Calculated properties

Calculations on Ni-doped Σ3 (111)[1-10] symmetric tilt grain boundary in bcc Mo (1 solute atom per 0.69 nm²) with RPBE (remark: the same calculation in r2SCAN missed its lab check) yield a segregation energy at the most stable site, relative to a substitutional site in bulk Mo (negative = favorable segregation) of -1.35 eV.